Formula, Symmetry, Theory, Remark, net magnetization [μ_B/atom]
Ti2NbN4, P-3m1, DFT (r2SCAN), -, 0.00
La4PdCu2Si3HCl, "R3m, #160", DFT (r2SCAN), -, 0.00
PdTiCl6, I4122, r²SCAN+U, -, 0.00
Sr4Ti4CN7, P-42m, DFT (r2SCAN), the magnetic order is undecided, 0.00
SmAgS2, "I41md, #109", DFT (r2SCAN), 4f moments left out, 0.00
TaNBrCl, "C2/m, #12", r²SCAN+rVV10, -, 0.00
Ni7CuGe2Si2, P-62m, DFT (r2SCAN), -, 0.00
TlAgCd2Se2S2, "Fmm2, #42", DFT (r2SCAN), -, 0.00
Tl3In(SO4)4F4, "P-1, #2", r²SCAN+rVV10, -, 0.00
La2RuPdGe2, P-4m2, DFT (r2SCAN), -, 0.06
Zr4C3Te2, "P63/mmc, #194", DFT (r2SCAN), -, 0.00
Ba4TiN4, "P-1, #2", r²SCANh, -, 0.00
Pb2AlTaO6, "Fm-3m, #225", DFT (r2SCAN), -, 0.00
K2Ra2BaO4, R-3m, DFT (r2SCAN), -, 0.00
BaZn2(AsO4)2, C2/c, DFT (r2SCAN), -, 0.00
Cd2SiS4, Pnma, DFT (r2SCAN), -, 0.00